First-principles data

clean TiN(100) surface, ordered monolayer of the alkyne C8H6 (R-C≡CH → RCC* + ½ H2, R = phenyl), Γ = 4.48 molecules nm⁻², 2/cell | optB88-vdW on rev-vdW-DF2 geometries (remark: this kind of calculation missed its lab check; such changes were mostly too negative; noisy by about 0.05 eV) | work function shift relative to the uncoated surface 0.88 eV
(111) surface of germanium with every outermost atom terminated by a single hydrogen atom, etch step Br2(g) → Br (on a further Ge) + Br (on the site's own Ge), with the surface's Ge-Ge and Ge-Ge (the named bond) parted, and Ge-H formed (the first reaction of Br2 near the Ge-Ge back bond of (*Ge)3GeH), cell area 1.25 nm² | RPBE//r2SCAN+rVV10 (remark: not checked against measurements) | energy of adsorption before reaction (negative = favourable) 0.03 eV | ΔE (separated reactants → product) -0.03 eV
rutile titanium dioxide, substitutional Os on the Ti site, total magnetization (μB): 2 for q = +2, 3 for q = +1 | r2SCAN + one-dimensional multiphonon theory with HSE06 coupling (remark: depends on the cell's size; other routes probably dominate; depends on where the coupling is taken; such values missed their lab check badly, and real capture can be far faster) | direct multiphonon electron capture cross-section at 300 K, charge state +2 7.5e-20 cm²
Co(Me-amd)2 adsorbed on Si-terminated CoSi2(111) precovered with 6.1 I per nm², 1.49 nm² cell, Me-amd: N,N'-dimethylacetamidinate | r2SCAN+rVV10//rev-vdW-DF2 (remark: the same calculation in rev-vdW-DF2 missed its lab check on clean surfaces; an adsorbed state may be short-lived; the search may have missed a lower arrangement of the layer; may be bound too weakly, as this method favours another spin) | adsorption energy (negative values indicate binding) -1.31 eV
cubic copper (Fm-3m, no. 225), brittle cleavage along a (100) sheet of Te solutes occupying Cu lattice sites, 1 Te per 4 primitive in-plane unit cells (planar density 3.92 × 10¹⁴ cm⁻²), electrically neutral cell, fracture plane between layers initially 1.79 Å apart | RPBE on rescaled r2SCAN geometries (remark: not checked against measurements) | rigid ΔW_sep per Te atom (doped minus pure crystal) -1.46 eV | maximum traction under rigid separation (estimated at the r2SCAN peak-traction opening) 12.5 GPa | peak traction change Δσ_max/σ_max,0 relative to the pure crystal (estimated at the r²SCAN peak opening) -31.4 %
indium phosphide, substitutional Pt on the In site, charge +1, spin 1, about Cs symmetry, nucleus: In with 4 P at 2.55 to 2.59 Å, 4.18 Å from the atom with the most spin, mean of 2 alike | PBEsol on HSE06 geometries (remark: the ground state is unsure) | ∫(ρ↑ − ρ↓) dV over the atom's Voronoi cell 0.023 electrons
Si-Si scission by F⁻(aq) (Si model cluster: SiH(SiH3)2-SiH3), 4 additional explicit water molecules, 1 M etchant, associative mechanism | ωB97M-V/SMD//B3LYP-D4 (remark: this method missed its lab check) | electronic energy of the post-reaction complex with respect to the separated reactants -72.3 kJ/mol
gas-phase protolysis Ni(EtCp)2 + CH3OH → Ni(CH3O)(EtCp) + EtCpH, EtCpH: 1-ethylcyclopentadiene | transition-state theory with Eckart tunneling on r2SCAN-D4//ωB97X-D3(BJ) (remark: the same calculation in ωB97M-V missed its lab check on rates) | log10(k_∞/cm³ molecule⁻¹ s⁻¹) at 100 °C -24.9 | log10(k_∞/cm³ molecule⁻¹ s⁻¹) at 200 °C -22.8 | log10(k_∞/cm³ molecule⁻¹ s⁻¹) at 300 °C -21.3 | log10(k_∞/cm³ molecule⁻¹ s⁻¹) at 400 °C -20.3
a-SiO2 (1.4 free OH nm⁻²), etch step (*O)3SiF + HF(g) + NH3(g) → (*O)2SiF2 + *OH + NH3(g) (HF breaking the Si-O back bond, with NH3 as the proton's relay), at the silicon atom that originally has one 1.58 Å Si-F bond and 1.62, 1.64 and 1.66 Å Si-O bonds, losing the 1.66 Å bond, 1.45 nm² per cell | rev-vdW-DF2//r2SCAN+rVV10 (remark: not checked against measurements; one patch of a glass that a learned potential made; one site of one small amorphous model; other bonds change too; the surface is metastable, as it has a lower form) | net energy change from isolated reactants to isolated products -1.63 eV | E_des of the gaseous product 0.60 eV
NH2NH adsorbed on a (10-15) ruthenium surface already carrying 1.8 ethylcyclopentadienyl ligands per square nanometer, supercell area of 1.69 nm² | RPBE//rev-vdW-DF2 (remark: the same calculation in rev-vdW-DF2 missed its lab check on clean surfaces) | E_f (vs. NH3(g), H2(g)) 1.42 eV
a-GaZnO (Ga:Zn = 5:1), O atom (bonded to 3 Ga; 3.55 Å from the defect) at interstitial H (charge +1; as a hydroxyl; nearest metals Ga at 2.4 Å, Ga at 2.4 Å, Ga at 2.5 Å, Ga at 2.9 Å and Zn at 3.1 Å) | LAK on r2SCAN geometries (remark: such values missed their lab check; a learned potential made the glass) | ¹⁷O quadrupole coupling C_Q (eQV_zz/h) 4.43 MHz
a-InZnO (In:Zn = 5:1), Zn atom (bonded to 5 O; 3.71 Å from the defect) at an O vacancy holding one H (charge -1; as H on metal; the missing O was bonded to 4 In; nearest metals In at 1.9 Å, In at 2.0 Å, In at 2.3 Å, In at 2.9 Å and Zn at 3.7 Å) | LAK on r2SCAN geometries (remark: such values missed their lab check; a learned potential made the glass; it may ionize in a larger cell; metals trap two of the electrons, and in HSE06 such forms are almost never as stable as charge +1; the sign means little, as η is near 1) | ⁶⁷Zn NMR quadrupolar coupling parameter C_Q 17.5 MHz
OH-terminated 4H-SiC(0001) (one OH per surface Si atom), band of the antisymmetric Hf-N stretch of N bonded to two C and Hf (mixed with the skeletal bend at N bonded to two C and Hf; rock of CH3 bonded to N; one mode per cell) at the reacting site after the step O-H* + Hf(NMe2)4 → O-Hf(NMe2)3* + HNMe2, 1.0 nm² surface cell | r2SCAN+rVV10 (remark: an idealized termination; the product may have lower forms) | bond length averaged over the stretching bonds 2.070 Å | longitudinal interatomic force constant (Cartesian IFC) of the bond 14.0 eV/Å²
o-Hf0.5Zr0.5O2 layer with a TiN(111) electrode on each side, added O atom (bonded to 3 Ti at 2.20 to 2.27 Å and 2 Zr at 2.23 to 2.34 Å; 1.4 Å outside the electrode's outer plane that the polarization points towards) at interstitial O (1.4 Å outside the electrode's outer plane that the polarization points towards) in a stack | PBEsol ΔSCF on r2SCAN geometries (remark: atoms' shifts narrowly missed their lab check; one small model of the interface; the stack's own moments are left out; the shift's zero is unsure by a few tenths of an eV) | ΔE_B(O 1s) relative to the mean defect-free o-Hf0.5Zr0.5O2 line at 3–5.5 Å from the metal -0.15 eV | initial-state part of the O 1s shift (relative to the mean line 3 to 5.5 Å from the metal in the orthorhombic Hf0.5Zr0.5O2 without the defect) 0.44 eV | final-state (screening) part of the O 1s shift (relative to the mean line 3 to 5.5 Å from the metal in the orthorhombic Hf0.5Zr0.5O2 without the defect) -0.59 eV
amorphous In-Ga oxide (In:Ga = 1:2), In atom (neighbours O at 2.06, 2.15, 2.18, 2.19, 2.20 and 2.29 Å; nearest metal Ga at 3.00 Å; 3.15 Å from the defect) at interstitial H (charge +1; as a hydroxyl; nearest metals Ga at 2.5 Å, Ga at 2.6 Å, Ga at 2.8 Å, Ga at 2.9 Å and In at 3.1 Å) | LAK on r2SCAN geometries (remark: such values missed their lab check, which had only other elements; a learned potential made the glass; includes a lasting rearrangement of the glass) | C_Q(¹¹⁵In) 197 MHz | quadrupolar asymmetry 0.50
polar orthorhombic (Pca21) Hf0.5Zr0.5O2 with Mg on 6.25% of the cation sites and compensating vacancies on 3.12% of the O sites, (111) film at +2% biaxial strain, one quasi-random Hf15Zr15Mg2O62 cell, uniform polarization reversal with oxygen crossing the cation planes, through Pbcm | DFT (r2SCAN) (remark: not checked against measurements) | ferroelectric switching barrier 183.4 meV per formula unit | energy difference between the reversed and initial states at fixed dopant positions 25.2 meV per formula unit | P_s along c (ΔP/2) 73.2 μC/cm2
diffusion of the pair of substitutional S and a vacancy on Si sites in bulk C54 TiSi2 | rev-vdW-DF2 (remark: the same calculation in r2SCAN missed its lab check) | diffusion barrier 0.81 eV
CoCl2(10-14) with one added CoCl2 unit, reaction Co(NH3)* + 2 Cl* → CoCl2(NH3)(g) at the added Co atom (originally bonded to 4 Cl), 1.49 nm² cell | RPBE//r2SCAN+rVV10 (remark: not checked against measurements; its electronic state is in doubt) | desorption energy (E_des) of the etch product 0.45 eV
clean (110) surface of AlSb, reaction GaCH3(g) → GaCH3* (adsorption of a growth species), 1.61 nm² supercell | RPBE//r2SCAN+rVV10 (remark: not checked against measurements) | adsorption energy E_ad (more negative means stronger binding) -1.15 eV
AlN in the NaCl (B1) structure containing 4.17% neodymium on the metal sites, fully relaxed Al46Nd2N48 supercell, one special quasi-random structure | r2SCAN+rVV10 (remark: the same calculation in HSE06 missed its lab check; 4f levels left out) | calculated energy band gap (counting any defect levels) 4.33 eV
gaseous ZnHPh, name: hydrido(phenyl)zinc | G0W0@ωB97X-D3(BJ)//ωB97X-D3(BJ) (remark: not checked against measurements) | negative of the energy of occupied level 8 relative to vacuum, counted from the highest, degenerate levels grouped 14.7 eV | negative of the energy of occupied level 9 relative to vacuum, counted from the highest, degenerate levels grouped 15.3 eV | negative of the energy of occupied level 10 relative to vacuum, counted from the highest, degenerate levels grouped 16.9 eV | negative of the energy of occupied level 11 relative to vacuum, counted from the highest, degenerate levels grouped 17.0 eV | negative of the energy of occupied level 12 relative to vacuum, counted from the highest, degenerate levels grouped 17.1 eV | negative of the energy of occupied level 13 relative to vacuum, counted from the highest, degenerate levels grouped 17.3 eV
Al(CH3CH(CH2)CH3)3 adsorbed on Al/Ni-terminated NiAl(110) precovered with 1.8 CH3CH(CH2)CH3 per nm², 1.64 nm² cell | rev-vdW-DF2 (remark: this method missed its lab check on clean surfaces; an adsorbed state may be short-lived) | adsorption energy (negative values indicate binding) -1.38 eV
gaseous Se(NEtMe)(OH), name: (ethylmethylamido)(hydroxo)selenium | binary-encounter-Bethe (BEB) theory on G0W0 levels//ωB97X-D3(BJ) (remark: not checked against measurements) | Maxwell-averaged electron ionisation rate coefficient ⟨σv⟩ at T_e = 2 eV 6.1e-16 m³/s | Maxwell-averaged electron ionisation rate coefficient ⟨σv⟩ at T_e = 3 eV 4.2e-15 m³/s | Maxwell-averaged electron ionisation rate coefficient ⟨σv⟩ at T_e = 5 eV 2.5e-14 m³/s | Maxwell-averaged electron ionisation rate coefficient ⟨σv⟩ at T_e = 10 eV 1.2e-13 m³/s
hexagonal zirconium (P63/mmc, no. 194), Ir_i diffusion | optB86b-vdW on r2SCAN geometries (remark: not checked against measurements; a lower path may be missing; activation energies built on it missed their lab check) | 3D migration barrier 0.33 eV
bare β-Si3N4(0001), C atom (bonded to 3 H and C) of intact adsorbed Pt(MeCp)Me3, coverage 0.67 per nm² | HSE06 ΔSCF on r2SCAN+rVV10 geometries (remark: not checked against measurements; the surface is metastable, as it has a lower form; partly dissociated, with a bond stretched by over 18%; at best metastable, as a reacted form is lower) | core-level C 1s binding-energy shift (relative to C bonded to 3 H and C in gaseous Pt(MeCp)Me3) 0.36 eV
β-phase Ga2O3 (010) facet with a hydroxyl layer of 5.8 terminally bound and 5.8 bridge-bonded OH per nm², Cl atom (in Cl3Ti; bonded to Ti; accepting an H bond from O) of the adsorbed product of the step O-H* + TiCl4 → O-TiCl3* + HCl, adsorbed at an areal density of 0.73/nm² | HSE06 ΔSCF on r2SCAN+rVV10 geometries (remark: not checked against measurements; the product may have lower forms) | Cl 2p3/2 core-level shift (CLS) from the line of Cl bound to Ti in gas-phase TiCl4 -1.99 eV
amorphous Si2N2O with 1.7 NH2, 3.4 OH and 3.4 NH per nm², etch step (*NH)2(*O)SiF + HCl(g) → (*NH)2SiClF + *OH (HCl breaking the Si-O back bond), at the Si that starts bonded to F at 1.59, O at 1.64, N at 1.69 and N at 1.71 Å, whose 1.64 Å bond breaks, 1.18 nm² cell | transition-state theory on HSE06-D3(BJ)//r2SCAN+rVV10 (remark: r2SCAN+rVV10 missed its lab check on barriers; a higher saddle may lie on the way; a proton is already shared or passed in the adsorbed state; its edge-sharing tetrahedra may be unusually reactive; one patch of a glass that a learned potential made; one site of one small amorphous model; the surface is metastable, as it has a lower form) | log10 of the forward rate constant (s⁻¹) at 25 °C, starting from the adsorbed reactant -20.1 | log10 of the forward rate constant (s⁻¹) at 250 °C, starting from the adsorbed reactant -5.8 | log10 of the forward rate constant (s⁻¹) at 600 °C, starting from the adsorbed reactant 1.8
OH-terminated amorphous InGaZnO4 (6.9 OH nm⁻²), band of the Mo-O stretch of O bonded to Ga and Mo (mixed with the Ga-O stretch of O bonded to Ga and Mo; bend of OH bonded to two Zn; one mode per cell) at the reacting site before the step O-MoO2Cl* + H2O → O-MoO2(OH)* + HCl (earlier: MoO2Cl2 binds at O-H and loses Cl as HCl), 1.2 nm² surface cell | r2SCAN+rVV10 (remark: not checked against measurements; one small patch, and a learned potential made the glass) | infrared intensity I_⊥ (per cell, field perpendicular to the surface plane) 9.0 km/mol
clean TiO2-terminated (001) surface of tetragonal SrTiO3, etch step SF6(g) → 2 F (each on 1 Ti) + SF4 (on 1 Ti), where the SF4 is held only through its F, with no bond from its S to the surface (SF6 breaking its S-F bond), 1.21 nm² supercell | r2SCAN+rVV10 | Bader charge of the reacting Ti atom at the transition state 2.34 e | Bader charge of the reacting O atom at the transition state -1.21 e | Bader charge of the reacting S atom at the transition state 3.33 e | Bader charge of the reacting F atom at the transition state -0.60 e
In2O3 (Ia-3) with I on 1.04% of the O sites (4.8×10²⁰ cm⁻³), periodic array of neutral dopants, at the undoped r2SCAN lattice, no spin-orbit coupling | DFT (r2SCAN) (remark: not checked against measurements) | doping-induced valence band edge shift (aligned at the host cores) -0.018 eV | valence-band-edge spectral weight after doping 94 % | I character of the VBM 1.9 % | dopant-induced CB edge shift (host-core reference) 0.008 eV | CBM spectral weight 98 % | percentage contribution of iodine to the conduction band minimum (CBM) 0.7 %
cubic silicon (Fd-3m, no. 227), Nb substituting for Si at the 30° Shockley partial, Burgers vector 1/6⟨112⟩, line along ⟨110⟩, glide plane (111), core structure: glide set, with its core atoms paired along the line, one defect per 15.4 Å of line | DFT (r2SCAN) | d_min(Nb–X) in bulk, X = any neighboring atom, charge state 0 2.51 Å | q_Löwdin(Nb), bulk, defect charge 0 0.60 e | Hirshfeld moment on the Nb atom in the bulk crystal (q = 0) 0.73 μB | relaxation volume Ω_rel in the bulk for charge state 0 10.0 Å³
free-standing 1H-MoSe2 monolayer with one top-face Se monovacancy and a single He atom on the sheet, in its physisorption potential well on the upper side | HSE06-D3(BJ) on r2SCAN+rVV10 geometries | calculated occupied–unoccupied gap at the Brillouin-zone centre (80-atom periodic sheet) 1.59 eV